Computed values

* transfer of CH3NCH2 from adsorbed Mo(CH3NCH2) to the Mo(321) surface, leaving a Mo adatom: rev-vdW-DF2 (remark: an earlier saddle may be higher) Mo–C distance in the transition state, breaking bond 3.19 Å, imaginary frequency of the transition state (magnitude, rigid slab) 109 cm⁻¹, net atomic Bader charges summed over the adsorbate in the transition state -0.93 e, zero-point energy correction to the forward activation energy -0.04 eV